Computed values

protonolysis reaction SiHF₃(g) + H₂(g) → SiH₂F₂(g) + HF(g) by CCSD(T)//ωB97X-D3(BJ) (remark: the same calculation in ωB97M-V missed its lab check on activation energies) → enthalpy barrier at 298 K with respect to the free reactants on the singlet potential energy surface 269.2 kJ/mol
amorphous HfO₂ slab, bare before 5.0 HBr per nm² were added, recoil ejection of H2O from the surface, 4.162 eV center-of-mass recoil of H₂O along the outward normal, with its O atom 3.60 Å below the highest atom and 1 O-Hf bond to the substrate, cell area 1.19 nm², T = 0 K, one trajectory by r2SCAN molecular dynamics (remark: may be off, as the trajectory didn't conserve energy well; a learned potential made the glass) → H₂O displacement along the outward normal at t = 146.87 fs 3.51 Å, H₂O displacement along the outward normal at t = 177.6 fs 4.02 Å, H₂O displacement along the outward normal at t = 207.6 fs 4.51 Å, H₂O displacement along the outward normal at t = 236.1 fs 5.01 Å
monoclinic zirconia [P2₁/c], Si–F defect pair (Si_Zr–F_O), charge 0, spin 1/2, on the O site with 4 Zr at a mean 2.21 Å, about C1 symmetry, nucleus: O with 3 Zr at 2.07 to 2.15 Å, 2.85 Å from the atom with the most spin by hybrid DFT (HSE06) (remark: this charge is never the stable one) → isotropic ¹⁷O hyperfine constant A_iso -26.2 MHz, ¹⁷O anisotropic HFCC A_aniso (A∥ = A_iso + 2A_aniso) -2.64 MHz, CQ(¹⁷O) -0.94 MHz, nuclear quadrupole coupling asymmetry η 0.42, spin density integrated over the atom's Voronoi cell 0.034 electrons, s-orbital spin population in the atom's PAW sphere 0.003 electrons
Ca adatom on free-standing monolayer 2H-WSe₂ by hybrid DFT (HSE06) → equilibrium charge state at midgap 1 e, largest stable q (signed) 2 e, minimum stable defect charge q_min 0.00 e
hydroxylated α-cristobalite SiO₂(101) (single silanols, 4.9 OH/nm²), band of the O-H stretch of hydrogen-bonded OH bonded to Mo (one mode per cell) at the reacting site after the step O-MoOCl3* + H2O → O-MoOCl2(OH)* + HCl (earlier: MoOCl4 binds at O-H and loses Cl as HCl), 1.6 nm² surface cell by r2SCAN+rVV10 (remark: such values missed their lab check in r2SCAN+rVV10; the product may have lower forms) → ν̃_harm 3125 cm-1, harmonic wavenumber after deuteration (H → D) 2282 cm-1
breakdown of W(CO)₄ already adsorbed on tungsten (110) into W(CO)₃* and CO* by RPBE//rev-vdW-DF2 (remark: a ligand is bound by another atom than usual) → activation barrier relative to the adsorbed reactant 0.59 eV
amorphous GeSe network, one H2 molecule, most stable location in one simulation box, center-to-nearest-atom distance in undisturbed glass: 2.91 Å, shortest contact: H···Se 2.75 Å by r2SCAN+rVV10 (remark: not checked against measurements; a learned potential made the glass) → solution energy (relative to the free gas, negative if bound) -0.01 eV, solution-energy zero-point correction ΔE_ZPE 0.07 eV
bare Si₀.₅Ge₀.₅(100) slab with surface dimers buckled in a p(2 × 2) pattern, surface Si atom (bonded to 2 Si and Ge, and to Cl of the adsorbate; 0.7 Å below the adsorbate-free surface's top heavy atom) beside reacted AlMe2Cl (split into CH3AlCl (on Ge and Si) and CH3 (on Si)), at a coverage of 0.82/nm² by r2SCAN ΔSCF on r2SCAN+rVV10 geometries (remark: its lab check passed, but had no case like this; one random arrangement of the alloy; other products may be lower) → Si 2p3/2 core-level binding energy (CLBE, from the surface's pre-adsorption vacuum level, aligned to one measured peak) 104.96 eV, XPS chemical shift of Si 2p3/2 from the substrate component 0.75 eV, initial-state Si 2p3/2 chemical shift referenced to the substrate signal 0.71 eV, ΔBE_final(Si 2p3/2) vs. substrate peak 0.04 eV
amorphous InZnO_x (In/Zn = 1/2), O atom (neighbours In at 2.05 Å (which has 4 O), In at 2.20 Å (6 O), In at 2.45 Å (6 O), In at 2.49 Å (6 O); 2.19 Å from the defect) at an O vacancy (charge +2; the missing O was bonded to 2 In and 2 Zn; nearest metals In at 2.2 Å, Zn at 2.2 Å, In at 2.3 Å, Zn at 2.8 Å and Zn at 3.4 Å), spectral broadening 1 eV, measured ZnO peak used as the energy calibration standard by r2SCAN with a full core hole (remark: not checked against measurements; a learned potential made the glass) → σ_peak (O K-edge absorption, 1st of 2 peaks) 1.07 Mb, X-ray absorption cross-section σ at the 2nd of 2 O K-edge peaks 0.70 Mb
β-gallium oxide, Zr–Ca defect pair (Zr_Ga–Ca_Ga), charge +1, spin 1/2, on the Ga site with 6 O at a mean 2.00 Å and the Ga site with 6 O at a mean 2.00 Å, about C1 symmetry, nucleus: O with 2 Ga at 1.91 to 2.07 Å and 1 Ca at 2.29 Å, with the most spin by hybrid DFT (HSE06) → isotropic ¹⁷O hyperfine constant A_iso -55.0 MHz, ¹⁷O anisotropic HFCC A_aniso (A∥ = A_iso + 2A_aniso) -125 MHz, CQ(¹⁷O) -14.1 MHz, nuclear quadrupole coupling asymmetry η 0.59, spin density integrated over the atom's Voronoi cell 0.845 electrons, s-orbital spin population in the atom's PAW sphere 0.013 electrons
AlN (aluminum nitride), H–Li defect pair (Hᵢ–Li_Al), charge +1, spin 1, about Cs symmetry, nucleus: Al with 4 N at 1.86 to 1.94 Å and 1 Li at 2.54 Å, 1.94 Å from the atom with the most spin, mean of 2 alike by DD-PBE0 on HSE06 geometries (remark: the ground state is unsure) → quadrupole coupling constant CQ(²⁷Al) 8.97 MHz, spin density integrated over the atom's Voronoi cell 0.001 electrons
HCOOH* → COOH* + H* on Ru(101̄5) precovered with 5.9 C₂H₅/nm², supercell area of 1.35 nm² by harmonic transition-state theory on RPBE//rev-vdW-DF2 (remark: the layer rearranges into a higher form than its reference, and a lower one may exist; the layer has a lower arrangement that the search missed; the search may have missed a lower arrangement of the layer; the reactant is unbound in this method, so this means little) → base-10 logarithm of the forward reaction rate constant in s⁻¹ at 200 °C 3.1, base-10 logarithm of the forward reaction rate constant in s⁻¹ at 300 °C 4.7, base-10 logarithm of the forward reaction rate constant in s⁻¹ at 400 °C 5.9
amorphous indium gallium zinc oxide with an atomic ratio of In:Ga:Zn = 3:1:1, O atom (bonded to 4 In; 3.58 Å from the defect) at interstitial H (charge -1; as H on metal; nearest metals In at 1.8 Å, In at 2.0 Å, Ga at 3.2 Å, Zn at 3.3 Å and Ga at 3.5 Å) by HSE06 on r2SCAN geometries (remark: such values missed their lab check; a learned potential made the glass; usually not the lowest form at this charge) → C_Q (e²qQ/h) of ¹⁷O 2.51 MHz
gaseous WF5(NiPr2), name: (diisopropylamido)pentafluorotungsten by binary-encounter-Bethe (BEB) theory on Hartree-Fock orbitals with an ωB97M-V threshold (remark: not checked against measurements) → total electron ionization cross section at 10 eV 0.0245 Å², total electron ionization cross section at 12 eV 0.241 Å², total electron ionization cross section at 15 eV 0.847 Å², total electron ionization cross section at 20 eV 4.34 Å², total electron ionization cross section at 30 eV 12.1 Å², total electron ionization cross section at 50 eV 20.0 Å²
bixbyite In2O3 [Ia-3], Ge on In's site next to Zn on In's site, charge +1, spin 1/2, on the In site with 6 O at a mean 2.18 Å and the In site with 6 O at a mean 2.19 Å, about C1 symmetry, nucleus: In with 6 O at 2.11 to 2.43 Å, 2.43 Å from the atom with the most spin by r2SCAN on HSE06 geometries (remark: a lower, rearranged state exists) → indium-115 quadrupole coupling constant eQV_zz/h -125 MHz, spin density integrated over the atom's Voronoi cell -0.004 electrons
amorphous InGaO_x (In/Ga = 1/2), O atom (bonded to 3 Ga; 2.83 Å from the defect) at an O vacancy holding two H (charge 0; as two H on metals; the missing O was bonded to 3 Ga; nearest metals Ga at 1.9 Å, Ga at 2.3 Å, Ga at 2.7 Å, Ga at 3.0 Å and Ga at 3.3 Å) by DFT (r2SCAN) (remark: not checked against measurements; a learned potential made the glass; includes a lasting rearrangement of the glass; with the core hole its sign may differ) → O 1s XPS binding energy shift (initial-state approximation) referenced to the mean of all O sites in the defect-free film 0.34 eV, initial-state chemical shift of the O 1s XPS binding energy from the same atom's defect-free value 0.13 eV
CuAl2 [I4/mcm], C-F pair (interstitial C and interstitial F), θ phase structure, 96-site supercell by DFT (r2SCAN) (remark: not checked against measurements; the interaction reaches far, so further shells and periodic images may matter) → binding energy Eb in the most energetically favorable arrangement identified (positive values indicate attraction) 0.280 eV
(CH₃)₂NNH₂ adsorbed on CH₂CHCH₂-precovered Ir(111) with 2.9 CH₂CHCH₂ per nm², supercell area of 1.03 nm² by RPBE//rev-vdW-DF2 (remark: the same calculation in rev-vdW-DF2 missed its lab check on clean surfaces) → Ead (negative = bound) 0.86 eV, shift in adsorption energy vs. the clean surface (positive if weaker) 1.33 eV
gas-phase ion-pair formation e⁻ + NbPhCl4 → NbCl4⁻ + Ph⁺ + e⁻ by PBE0-D3(BJ)//ωB97X-D3(BJ) (remark: not checked against measurements) → 0 K thermochemical limit for the reaction 7.77 eV
Nb adatom on bare NiAl(110) by RPBE (remark: the same calculation in r2SCAN+rVV10 missed its lab check on metal adatoms) → atomic adsorption energy with respect to the isolated atom (negative means binding) -3.922 eV
a free-standing (110) film of 2 cation layers cut from tetragonal (P42/nmc) Hf0.5Zr0.5O2, indexed on a 3.6 × 3.6 × 5.2 Å cell, Hf and Zr in alternate planes, in-plane lattice relaxed, with areas as cut, bare by PBEsol on r2SCAN+rVV10 geometries (remark: not checked against measurements; the film left that phase as it relaxed, and what it became depends on the search) → slab energy in excess of the bulk crystal divided by the total area of both surfaces 0.686 J m-2, relative energy with the bulk monoclinic (P21/c) phase set to zero 668.1 meV per cation, magnitude of the vacuum potential step across the slab 0.00 eV
amorphous indium gallium zinc oxide with an atomic ratio of In:Ga:Zn = 5:1:6, O atom (bonded to 2 In and 2 Zn; 3.41 Å from the defect) at interstitial H (charge +1; as a hydroxyl; nearest metals Zn at 2.4 Å, Ga at 2.5 Å, In at 2.7 Å, In at 2.7 Å and In at 3.0 Å) by LAK on r2SCAN geometries (remark: such values missed their lab check; a learned potential made the glass; includes a lasting rearrangement of the glass; the sign means little, as η is near 1) → C_Q (e²qQ/h) of ¹⁷O 0.78 MHz
2H-tungsten disulfide, N-for-S substitution (N_S), 2H polytype, at the measured lattice, charge 0, C3v symmetry, local vibrational mode: the highest of 3 by hybrid DFT (HSE06) → ν_harm 626 cm-1
β-Si3N4(0001) with 6.0 NH2 and 6.0 NH per nm², reaction Ga-N-H* + AlMe3 → Ga-N-AlMe2* + CH4 (next cycle's ligand exchange; following N-H* + GaMe3 → N-GaMe2* + CH4 and then N-GaMe2* + NH3 → N-GaMe(NH2)* + CH4 and then N-GaMe(NH2)* + NH3 → N-Ga(NH2)2* + CH4; the grafted Ga is bonded to one N and one NH2 of the surface), 1.50 nm² cell by HSE06-D3(BJ)//r2SCAN+rVV10 (remark: r2SCAN+rVV10 missed its lab check on barriers) → E_act (adsorbed reactants → TS) 1.57 eV, relative energy of the TS (separated reactants = 0) -0.32 eV, activation barrier for the reverse reaction, starting from the adsorbed products 1.11 eV